Y_C in 4H-SiC (P63mc) (4H phase, Y displaced from the quasi-cubic C site on relaxation, +2 charge state with 1 unpaired spin) was studied in PBEsol (remark: from a small supercell, whose images affect the defect strongly), where its interatomic distance between Y and the 3rd through 4th nearest of the silicon atoms neighboring it or its unrelaxed position equals 2.67 angstrom and its longitudinal spring constant between yttrium and its 3rd through 4th nearest silicon atoms among the neighbors of its relaxed and initial positions equals 7.6 eV/Å².